{"formula": "hexagonal Ru (ruthenium)", "sg": "P63/mmc, no. 194", "case": "O interstitial migration, highest-energy TS for 3D migration, O neighbors: 3 Ru", "xc": "DFT (r2SCAN)", "shortest O-Ru distance [Å]": 1.87, "distance of O from the nearest ideal Ru site [Å]": 1.57, "length of O's hop [Å]": 1.62}